Simulation summary

Ta2NbB4 (space group Immm) | r²SCAN | crystal density 11.41 g/cm3 | signed distance to the hull of all other phases (positive above) -3 meV per atom | crystal binding energy relative to isolated atoms 7.57 eV atom⁻¹ | total density of states (TDOS) at E$_F$ 0.25 per eV per atom
Ba$_2$Mn$_2$O$_5$ (barium manganese oxide) (space group Ama2) | r²SCAN+U | crystal density 5.82 g/cm3 | signed distance to the hull of all other phases (positive above) -15 meV per atom
Ca$_3$TeO$_6$ (space group P2$_1$/c) | r²SCAN | crystal density 4.40 g/cm3 | signed distance to the hull of all other phases (positive above) -72 meV per atom | crystal binding energy relative to isolated atoms 5.17 eV atom⁻¹
Ba2CaTeO6 (space group Fm-3m) | r²SCAN | crystal density 6.01 g/cm3 | signed distance to the hull of all other phases (positive above) -93 meV per atom | crystal binding energy relative to isolated atoms 5.18 eV atom⁻¹; vs experiment: density = 6.04 g/cm³ (perovskite-type, X-ray density)
Sc$_3$CoC$_4$ (scandium cobalt carbide) (space group Immm) | r²SCAN+rVV10 | crystal density 4.57 g/cm3 | signed distance to the hull of all other phases (positive above) -57 meV per atom | crystal binding energy relative to isolated atoms 6.62 eV atom⁻¹ | total density of states (TDOS) at E$_F$ 0.26 per eV per atom
TlPr$_3$O$_6$ (thallium praseodymium oxide) (space group Cmc2$_1$) | r²SCAN | crystal density 7.41 g/cm3 | signed distance to the hull of all other phases (positive above) -24 meV per atom
Ca$_2$AuIn intermetallic (space group Fm$\bar{3}$m) | r²SCAN | crystal density 6.32 g/cm3 | signed distance to the hull of all other phases (positive above) 84 meV per atom | crystal binding energy relative to isolated atoms 3.13 eV atom⁻¹ | total density of states (TDOS) at E$_F$ 0.53 per eV per atom
orthorhombic YMnO3 (space group Pnma) | r²SCAN+U | crystal density 5.60 g/cm3 | signed distance to the hull of all other phases (positive above) 7 meV per atom; vs experiment: YMnO3 (hexagonal, P63cm): density = 5.14 g/cm³ (single crystal)
V$_2$RuN (vanadium ruthenium nitride) (space group P6$_3$/mmc) | r²SCAN | crystal density 8.10 g/cm3 | signed distance to the hull of all other phases (positive above) 47 meV per atom | crystal binding energy relative to isolated atoms 5.90 eV atom⁻¹ | total density of states (TDOS) at E$_F$ 0.57 per eV per atom
cubic CdIn$_2$S$_4$ | r²SCAN+rVV10 | crystal density 4.86 g/cm3 | signed distance to the hull of all other phases (positive above) -43 meV per atom | crystal binding energy relative to isolated atoms 3.52 eV atom⁻¹; vs experiment: density = 4.93 g/cm³ (spinel)
RbGeH (space group P2$_1$/m) | r²SCAN | crystal density 3.45 g/cm3 | signed distance to the hull of all other phases (positive above) 4 meV per atom
V$_2$Al$_3$ intermetallic (space group C2/m) | r²SCAN | crystal density 4.14 g/cm3 | signed distance to the hull of all other phases (positive above) 33 meV per atom | total density of states (TDOS) at E$_F$ 0.31 per eV per atom
Y7Hg2Te2 (space group Imm2) | r²SCAN+rVV10 | crystal density 6.72 g/cm3 | signed distance to the hull of all other phases (positive above) 7 meV per atom | crystal binding energy relative to isolated atoms 4.19 eV atom⁻¹ | total density of states (TDOS) at E$_F$ 0.65 per eV per atom
Ho$_6$Cu$_{16}$Al$_7$ intermetallic (space group Fm$\bar{3}$m) | r²SCAN | crystal density 8.03 g/cm3 | signed distance to the hull of all other phases (positive above) -6 meV per atom | total density of states (TDOS) at E$_F$ 0.46 per eV per atom
BaSn(PO$_4$)$_2$ (space group C2/m) | r²SCAN+rVV10 | crystal density 4.44 g/cm3 | signed distance to the hull of all other phases (positive above) -32 meV per atom | crystal binding energy relative to isolated atoms 5.61 eV atom⁻¹; vs experiment: density = 4.369 g/cm³ (single crystal, 298 K, X-ray density, single-crystal X-ray diffraction)
CdSnSe (cadmium tin selenide) (space group Cmme) | r²SCAN+rVV10 | crystal density 6.70 g/cm3 | signed distance to the hull of all other phases (positive above) 267 meV per atom | crystal binding energy relative to isolated atoms 2.72 eV atom⁻¹ | total density of states (TDOS) at E$_F$ 0.18 per eV per atom